1. Sr3Ce2ThN6 [C2/m]: r2SCAN+SOC energy separation of the spin-split valence bands 0.00 meV, spin-splitting coefficient α_VB 0.00 eV Å, spin splitting of the conduction band 0.00 meV, linear spin-splitting coefficient of the conduction band 0.00 eV Å
2. Cs₃AgSi₄ [Pmmn]: r2SCAN+SOC energy separation of the spin-split valence bands 0.00 meV, spin-splitting coefficient α_VB 0.00 eV Å, spin splitting of the conduction band 0.00 meV, linear spin-splitting coefficient of the conduction band 0.00 eV Å
3. AgAlSiO₄ [R3c]: r2SCAN+SOC energy separation of the spin-split valence bands 18 meV, spin-splitting coefficient α_VB 0.12 eV Å, spin splitting of the conduction band 0.00 meV
4. LaBi₂O₄At [P4/mmm]: r2SCAN+SOC energy separation of the spin-split valence bands 0.00 meV, spin-splitting coefficient α_VB 0.00 eV Å, spin splitting of the conduction band 0.00 meV, linear spin-splitting coefficient of the conduction band 0.00 eV Å
5. BiSnS₂Cl [C2/m]: r2SCAN+SOC energy separation of the spin-split valence bands 0.00 meV, spin-splitting coefficient α_VB 0.00 eV Å, spin splitting of the conduction band 0.00 meV, linear spin-splitting coefficient of the conduction band 0.00 eV Å
6. RbCuPdS5 [P21/m]: r2SCAN+SOC energy separation of the spin-split valence bands 0.00 meV, spin-splitting coefficient α_VB 0.00 eV Å, spin splitting of the conduction band 0.00 meV, linear spin-splitting coefficient of the conduction band 0.00 eV Å
7. InPS4 [C2221]: r2SCAN+SOC energy separation of the spin-split valence bands 0.00 meV, spin splitting of the conduction band 0.00 meV
8. BaCa(SO4)2 [P-3m1]: r2SCAN+SOC energy separation of the spin-split valence bands 0.00 meV, spin-splitting coefficient α_VB 0.00 eV Å, spin splitting of the conduction band 0.00 meV, linear spin-splitting coefficient of the conduction band 0.00 eV Å
9. YCl₄ [C2/m]: r2SCAN+SOC energy separation of the spin-split valence bands 0.00 meV, spin-splitting coefficient α_VB 0.00 eV Å, spin splitting of the conduction band 0.00 meV, linear spin-splitting coefficient of the conduction band 0.00 eV Å
10. ordered Cs₀.₄Li₀.₆Br [C2/m]: r2SCAN+SOC energy separation of the spin-split valence bands 0.00 meV, spin-splitting coefficient α_VB 0.00 eV Å, spin splitting of the conduction band 0.00 meV, linear spin-splitting coefficient of the conduction band 0.00 eV Å
11. Fr₂PdF₄ [P4/mmm]: r2SCAN+SOC energy separation of the spin-split valence bands 0.00 meV, spin-splitting coefficient α_VB 0.00 eV Å, spin splitting of the conduction band 0.00 meV, linear spin-splitting coefficient of the conduction band 0.00 eV Å
12. Pd₂V₂O₇ [C2/c]: r2SCAN+SOC energy separation of the spin-split valence bands 0.00 meV, spin-splitting coefficient α_VB 0.00 eV Å, spin splitting of the conduction band 0.00 meV, linear spin-splitting coefficient of the conduction band 0.00 eV Å
13. C₈H₂₀S₂Si₂ [P-1]: r2SCAN+SOC energy separation of the spin-split valence bands 0.00 meV, spin-splitting coefficient α_VB 0.00 eV Å, spin splitting of the conduction band 0.00 meV, linear spin-splitting coefficient of the conduction band 0.00 eV Å
14. Ag₅(AsO₄)F₂ [Amm2]: r2SCAN+SOC energy separation of the spin-split valence bands 0.00 meV, spin splitting of the conduction band 0.00 meV
15. C14H12CdN6O6 [P21/c]: r2SCAN+SOC energy separation of the spin-split valence bands 0.00 meV, spin-splitting coefficient α_VB 0.00 eV Å, spin splitting of the conduction band 0.00 meV, linear spin-splitting coefficient of the conduction band 0.00 eV Å
16. NaGe [C2/c]: r2SCAN+SOC energy separation of the spin-split valence bands 0.00 meV, spin-splitting coefficient α_VB 0.00 eV Å, spin splitting of the conduction band 0.00 meV, linear spin-splitting coefficient of the conduction band 0.00 eV Å